crystal; functional; work of separation (WoS) [J/m²]; minimum interfacial distance [Å]; interface dipole Δ [eV]
P4_2/mnm TiO2(110) deposited on I-42d CuBS2(101); r²SCAN+rVV10; 0.469; 1.98; 0.278